Computed values

Within HSE06 on r²SCAN geometries, an In atom (bonded to 5 O; 3.86 Å from the defect) at an O vacancy holding one H (charge +1; as H on metal; the missing O was bonded to 4 In; nearest metals In at 2.2 Å, In at 2.3 Å, In at 2.3 Å, In at 2.6 Å and In at 3.9 Å) in In₂O₃ with an amorphous structure (remark: such values missed their lab check, which had only other elements; a learned potential made the glass) is found to have a nuclear quadrupole interaction constant C_Q(¹¹⁵In) of -206 MHz.
Within r²SCAN+rVV10, the reaction O-H* + SiMe2Cl2 → O-SiMe2Cl* + HCl (first ligand exchange) on OH-functionalized amorphous SiO₂ (4.1 groups/nm²) (A_cell = 1.45 nm²) (remark: one patch of a glass that a learned potential made) is found to have an ε_HOMO of the product slab relative to the vacuum level after removal of any volatile product of -7.56 eV, a vacuum-referenced LUMO level of the slab after the step and desorption of any gaseous product of -1.55 eV and an outward dipole of the supercell after the reaction and removal of any gaseous by-product, minus that of the pre-reaction surface of 0.29 e Å.
Interstitial O next to interstitial O in HfO2 (Pca21) (charge -4, at a 3-fold site of O, C1 symmetry, local vibrational mode: the only one found about its light atoms) was studied in r2SCAN (remark: its lab check passed, but had no case like this; may lie within the host's longitudinal optical band), where its ¹⁶O → ¹⁸O isotope shift of the harmonic frequency (both defect O atoms substituted) equals -7.1 cm-1.
Within r2SCAN, an N atom (bonded to 6 Ti at 2.13 to 2.17 Å; 3.0 Å from the defect's centre; 3.5 Å into the electrode from the electrode's outer plane that the polarization points towards) at O on N's site (3.5 Å into the electrode from the electrode's outer plane that the polarization points towards) in a stack of orthorhombic Hf0.5Zr0.5O2 between TiN(111) electrodes (remark: one small model of the interface; the stack's own moments are left out) is found to have a q_Bader(N) in the ground state of -1.82 e.
Within r2SCAN, an ordered alloy with Ru on 1 of 16 Cu sites in Cu (Fm-3m, No. 225) (neutral Cu₁₅Ru cell of space group Im-3m, uniaxial tension along [110], other stress components relaxed) (remark: run without spin, though a magnetic state lies lower at the highest stress) is found to have a transverse strain along [001] at 10% tensile strain of -11.6 %.
a single Co adatom on two layers of pseudomorphic Ru on Pt(111) was studied in r²SCAN+rVV10 (remark: the added element's arrangement is assumed), where its closest Ru separation at the diffusion saddle point (lowest-barrier hop) equals 2.36 angstrom, its adatom z coordinate at the saddle point of the easiest hop, with the clean surface's topmost atom at z = 0 equals 1.75 angstrom, its q_Bader at the saddle point of the easiest hop equals 0.16 e and its abs(μ_spin) on the adatom (Hirshfeld, easiest-hop saddle) equals 2.30 μ_B.
Within one-shot HSE06 on r²SCAN+rVV10 orbitals and geometries, a free-standing (-111) film of 5 cation layers cut from monoclinic (P21/c) ZrO2 (with 4 × (O replaced by NH) on each face per 44 Å² cell) (remark: not checked against measurements; sensitive to the arrangement of H; the k-mesh can miss a band edge) is found to have a mean of the top- and bottom-surface EAs of 0.70 eV.
Within r2SCAN, cleavage through a sheet of Cu on Ru sites in the (0001) plane of Ru (P6₃/mmc, No. 194) (Cu areal density 5.26 nm⁻², i.e. 1 per 3 in-plane primitive cells, uncharged cell, interlayer spacing 2.13 Å at the cut) is found to have an energy per unit area to pull the two half-crystals rigidly apart by 0.25 Å of 0.424 J/m², an energy per unit area to pull the two half-crystals rigidly apart by 0.45 Å of 1.079 J/m², an energy per unit area to pull the two half-crystals rigidly apart by 0.52 Å of 1.328 J/m², an energy per unit area to pull the two half-crystals rigidly apart by 0.65 Å of 1.785 J/m², an energy per unit area to pull the two half-crystals rigidly apart by 0.9 Å of 2.598 J/m² and an energy per unit area to pull the two half-crystals rigidly apart by 1.4 Å of 3.793 J/m².
The reaction La-O + H2S → La-SH + H-O of one molecule with one La-O bond in amorphous-phase La₂Si₂O₇ (on average for 2 bonds taken as representative) was studied in r²SCAN+rVV10 (remark: this method missed its lab check on reaction energies; a learned potential made the glass; the search is unsure in glasses with a metal; at some sites the attacked bond doesn't fully break), where its ΔEr with respect to the isolated gas molecule and the empty glass host (exothermic if < 0) equals 0.97 eV.
the reaction Al(CH3CH(CH2)CH3)3* → Al(CH3CH(CH2)CH3)2* + CH3CH(CH2)CH3* on Al/Ni-terminated NiAl(110) precovered with 1.8 dmap per nm² (1.64 nm² cell, dmap: 1-dimethylamino-2-propoxide) was studied in harmonic transition-state theory on RPBE//rev-vdW-DF2 (remark: the layer rearranges into a higher form than its reference, and a lower one may exist; the search may have missed a lower arrangement of the layer; any barrier to entering the layer is left out; may be too fast, as any rise to the separated fragments isn't counted), where its log10(sr) at 300 °C, with sr the reactive sticking coefficient without blocking by the layer equals -33.9.
Within HSE06, N on C's site next to a vacancy of Si in 3C-SiC (F-43m) (3C polytype, charge -1, spin 1, about C3v symmetry, nucleus: Si with 4 C at 1.87 to 1.89 Å, 4.64 Å from the atom with the most spin, mean of 3 alike) (remark: the isotropic part lacks core polarization) is found to have a smallest-magnitude principal value of the ²⁹Si hyperfine tensor of -1.01 MHz, an intermediate-magnitude principal value of the ²⁹Si hyperfine tensor of -1.06 MHz and a largest-magnitude principal component of A(²⁹Si) of -2.05 MHz.
Within r2SCAN, an O atom (bonded to 1 In and 2 Ga; 3.74 Å from the defect) at an O vacancy holding two H (charge 0; as two H on metals; the missing O was bonded to 1 In and 2 Ga; nearest metals Ga at 1.6 Å, Ga at 2.1 Å, In at 2.4 Å, Ga at 3.2 Å and Ga at 3.6 Å) in amorphous In-Ga oxide (In:Ga = 1:5) (remark: not checked against measurements; a learned potential made the glass; with the core hole its sign may differ) is found to have an initial-state oxygen 1s core-electron binding energy minus its mean value in the film without defects of 0.01 eV and an O 1s BE shift (initial state only, same atom, defective minus pristine) of -0.07 eV.
Within r²SCAN on HSE06 geometries, a tungsten atom occupying a hafnium lattice site in ordered Hf₀.₅Zr₀.₅O₂ (Pc, No. 7) (polar orthorhombic phase, Hf and Zr in alternate (001) planes, charge -1, spin 3/2, about C1 symmetry, nucleus: W with 6 O at 2.06 to 2.21 Å, part of the defect and with the most spin) is found to have a Voronoi spin population of the atom of 2.131 electrons.
Within PBEsol, the band of the bend of GeH bonded to three Si (2 modes per cell) at the reacting site after the step H2O(g) → OH* + H* (at the two atoms of one dimer (bare Si and bare Ge)) on pristine Si(001)(2×1) (2.4 nm² per periodic cell) (remark: not checked against measurements; the product may have lower forms) is found to have an IIR per cell (E ⊥ surface) of 0.4 km/mol.
SiH₄/PtSi(011) (b < a < c setting, Si-terminated) with 17.7 Pt/nm² preadsorbed (slab cell with a surface area of 1.58 nm²) was studied in optB88-vdW//rev-vdW-DF2 (remark: the same calculation in rev-vdW-DF2 missed its lab check on clean surfaces; an adsorbed state may be short-lived; it may split as it lands), where its binding energy to the surface (negative if bound) equals -0.32 eV and its change in adsorption energy relative to the clean surface (positive = weaker binding) equals -0.04 eV.
the reaction MoCp2Cl2* → MoCpCl2* + (Cp)* on Mo(110) precovered with 5.7 CH3 per nm² (slab cell with a surface area of 1.75 nm²) was studied in r²SCAN+rVV10//rev-vdW-DF2 (remark: the same calculation in rev-vdW-DF2 missed its lab check on clean surfaces' barriers; any barrier to entering the layer is left out; no saddle, and the path may rise further), where its maximum energy along the proposed reaction path, relative to the gas-phase reactant equals -0.88 eV.
A Zr atom (bonded to 4 N, and to O of the surface) of intact adsorbed Zr(NEtMe)4 on amorphous Al₂O₃ surface with OH at an areal density of 7.2 nm⁻² (adsorption density 0.45 nm⁻²) was studied in HSE06 ΔSCF on r²SCAN+rVV10 geometries (remark: its lab check passed, but had no case like this; one small patch, and a learned potential made the glass; the surface is metastable, as it has a lower form; its calibration, in a metal, may not carry over; at best metastable, as a reacted form is lower; a bond of the surface opens; less sure for a transition metal in a compound), where its Zr 3d5/2 binding energy (referenced to the vacuum level of the adsorbate-free surface, calibrated to one measured line) equals 185.97 eV.
Si₃H₈* on Ni/Si-terminated NiSi(111) precovered with 2.6 PF₃/nm² (slab cell with a surface area of 1.16 nm²) was studied in optB88-vdW//rev-vdW-DF2 (remark: the same calculation in rev-vdW-DF2 missed its lab check on clean surfaces; an adsorbed state may be short-lived), where its binding energy to the surface (negative if bound) equals -0.65 eV and its change in adsorption energy relative to the clean surface (positive = weaker binding) equals 0.02 eV.
gaseous Mg(OH)(dmap) (name: (1-dimethylamino-2-propoxo)(hydroxo)magnesium) was studied in binary-encounter-Bethe (BEB) theory on G0W0 levels//ωB97X-D3(BJ) (remark: not checked against measurements), where its incident electron energy at maximum ionization cross section equals 77 eV.
An O atom (of a hydroxyl; neighbours Ga at 1.88 Å (which has 4 O), Zn at 2.00 Å (3 O); H at 0.983 Å; 0.98 Å from the defect) at two interstitial H from a split H2 (charge 0; as one H on metal and a hydroxyl; the metals nearest to either H are Zn at 1.7 Å, Zn at 1.7 Å, Zn at 2.3 Å, Ga at 2.4 Å and Ga at 2.6 Å) in low-density a-InGaZnO₄ model with ρ = 5.53 g·cm⁻³ was studied in HSE06 ΔSCF on r²SCAN geometries (remark: a learned potential made the glass), where its ΔBE(O 1s) relative to the O mean in the defect-free film equals 1.12 eV.
A cadmium atom occupying an indium lattice site complexed with a cadmium atom occupying an indium lattice site in zinc blende InP (charge -1, spin 1/2, about C2v symmetry, nucleus: Cd with 4 P at 2.54 to 2.60 Å, part of the defect, 2.6 Å from the atom with the most spin, mean of 2 alike) was studied in HSE06 (remark: probably depends on the cell's size), where its Voronoi spin population of the atom equals 0.029 electrons, its local s-channel spin population (PAW-sphere projection) equals -0.005 electrons, its p-orbital spin population in the atom's PAW sphere equals 0.015 electrons, its Nd↑ − Nd↓ in the atom's PAW sphere equals 0.013 electrons and its atomic f spin population ρf (PAW sphere) equals 0.001 electrons.
Within PBEsol ΔSCF on r²SCAN+rVV10 geometries, a C atom (in C12H29N3Ta; bonded to N and 3 C) of the adsorbed product of the step N-H* + Ta(NtBu)(NEt2)3 → N-Ta(NtBu)(NEt2)2* + HNEt2 on β-Si₃N₄(0001) (6.0 NH₂/nm², 6.0 NH/nm²) (adsorption density 0.67 nm⁻²) (remark: not checked against measurements; the product may have lower forms) is found to have a core-level C 1s binding-energy shift (relative to C bonded to N and 3 C in gaseous Ta(NtBu)(NEt2)3) of -0.72 eV.
Within transition-state theory on RPBE with PBEsol's prefactor, a single Ag adatom on Hf(0001) (remark: the same calculation in r2SCAN+rVV10 missed its lab check on barriers; the slab's magnetism may be an artefact) is found to have a per-path rate constant for hopping in the lowest-barrier direction at 25 °C of 2.3e+10 s⁻¹ and a per-path rate constant for hopping in the lowest-barrier direction at 100 °C of 5.2e+10 s⁻¹.
Within HSE06, a germanium atom occupying a lanthanum lattice site complexed with a native oxygen interstitial in hexagonal La₂O₃ (charge 0, spin 1/2, about C1 symmetry, nucleus: La with 7 O at 2.36 to 2.72 Å, 2.63 Å from the atom with the most spin) (remark: this charge is never the stable one; the isotropic part lacks core polarization) is found to have an isotropic hyperfine constant a_iso of ¹³⁹La of -11.1 MHz and a b(¹³⁹La) (A∥ = a_iso + 2b) of -1.08 MHz.
Within HSE06-D3(BJ)//r²SCAN+rVV10, the etch step (*NH)2(*O)Si(OH) + HCl(g) → (*NH)2SiCl(OH) + *OH (HCl breaking the Si-O back bond) on amorphous Si2N2O with 1.7 NH2, 3.4 OH and 3.4 NH per nm² (at the Si that starts bonded to O at 1.62, O at 1.66, N at 1.70 and N at 1.73 Å, whose 1.66 Å bond breaks, 1.18 nm² cell) (remark: not checked against measurements; its edge-sharing tetrahedra may be unusually reactive; one patch of a glass that a learned potential made; one site of one small amorphous model; the surface is metastable, as it has a lower form) is found to have a product energy minus the sum of the isolated reactant energies of -0.01 eV.
A lanthanum atom occupying a silicon lattice site in CoSi₂ (Fm-3m, No. 225) was studied in RPBE on r²SCAN geometries (remark: not checked against measurements), where its dissolution energy of La with elemental bulk La and Si as reference states equals 3.00 eV.
Within r²SCAN with HSE06 band edges, an interstitial tungsten atom in ordered Ga₀.₈₇₅Al₀.₁₂₅As (F-43m, No. 216) (ordered alloy) (remark: a lower state may be missing; spin-orbit coupling matters here, and is left out; less sure for a partly filled d or f shell) is found to have a trap level Et − Ev (2+/1+) of 0.38 eV, a trap depth Ec − Et (2+/1+) of 1.11 eV, a trap level Et − Ev (1+/0) of 0.84 eV and a trap depth Ec − Et (1+/0) of 0.65 eV.
Within a mean-field microkinetic model on rev-vdW-DF2 (worse than guessing on published processes), thermal ALD of TiSi2 on Si/Ti-terminated C54-TiSi2(131) (axes a < b < c) from Ti(CH3)2Cp2, then SiCl4, then H2 (doses: 10 Pa for 2 s then 100 Pa for 10 s then 100 Pa for 10 s, with 5 s purges) (remark: this model missed its lab check; the model has no sink for the precursor's carbon, so any that stays limits growth; no growth of TiSi2, with solid SiC favoured; that may be false, as this functional puts deposition too far uphill) is found to have a net Si gain per ALD cycle at a substrate temperature of 300 °C of 0.040 atoms/nm² and a net Ti gain per ALD cycle at a substrate temperature of 300 °C of 0.020 atoms/nm².
Within ωB97M-V//ωB97X-D3(BJ), the gas-phase dissociation LaH(OEt)2⁻ → LaH(OEt)⁻ + OEt (remark: not checked against measurements; a structure keeps a stray imaginary mode) is found to have a dissociation energy at 0 K of 4.57 eV.
An ordered monolayer of the alkene C14H28 (Ge-H* + R-CH=CH2 → Ge-CH2CH2R*, R = dodecyl) on Ge(111) with every atop Ge site capped by one H atom (coverage 3.61 molecules nm⁻², 1 per surface cell) was studied in optB88-vdW on rev-vdW-DF2 geometries (remark: this kind of calculation missed its lab check; such changes were mostly too negative), where its coating-induced work function change Δφ from the vacuum level shift under flat-band conditions equals -0.74 eV.
the gas-phase dissociative electron attachment e⁻ + SnEt2Cl → SnEtCl + C2H5⁻ was studied in CCSD(T)//ωB97X-D3(BJ) (remark: not checked against measurements), where its thermodynamic energy threshold E_thr at 0 K equals 1.48 eV.
An O atom (neighbours Ga at 1.94 Å (which has 4 O), Zn at 1.96 Å (4 O), Zn at 1.97 Å (4 O), Zn at 2.01 Å (3 O); 2.57 Å from the defect) at an O vacancy (charge +2; the missing O was bonded to 4 Zn; nearest metals Zn at 2.4 Å, Zn at 2.8 Å, Zn at 3.0 Å, Zn at 3.1 Å and Ga at 3.6 Å) in amorphous In-Ga-Zn oxide (In:Ga:Zn = 1:3:6) was studied in HSE06 on r²SCAN geometries (remark: such values missed their lab check; a learned potential made the glass; includes a lasting rearrangement of the glass), where its ¹⁷O quadrupole coupling constant (C_Q) equals 3.46 MHz and its EFG asymmetry parameter η equals 0.62.